We ran HISS on Na_i near the SiO<sub>2</sub>/Si<sub>3</sub>N<sub>4</sub> interface (2.9 Å into the amorphous SiO2 from interface 2, bonded to 6 O at charge +1) (remark: one site in one model; shallow levels aren't counted) and found that its Fermi-level-independent charge state in the band gap of amorphous Si<sub>3</sub>N<sub>4</sub> is 1 e.